Cd2AlBiO6 [R3]; r²SCAN0; calculated band gap Eg 3.0 eV
LiCd₂GaTe₄ [I4̄2m]; HSE06; a-axis lattice constant 6.474 Å; c-axis lattice parameter 12.49 Å; mass density 5.152 g/cc; average nearest-neighbor distance ⟨dNN⟩ 2.704 Å